First-principles data

crystal	space group	case	method	result
gaseous BMe3(OMe2)⁺	-	doublet, cation of: (dimethyl ether)trimethylboron	ωB97X-D3(BJ)	shortest central atom–ligand distance d(B–C) 1.573 Å; longest B(center)–C(ligand) distance 2.146 Å; boron–oxygen distance 1.513 Å; min ∠C-B-C 99 deg; largest C–B–C bond angle 124 deg; smallest C–B–O valence angle 99 deg
NbC	Fm-3m	B at a vacancy trap on the Nb sublattice, B coordinated by 3 C	r2SCAN meta-GGA	nearest B–C separation 1.62 Å; off-centre distance of boron from the closest ideal niobium site (vacated) 1.06 Å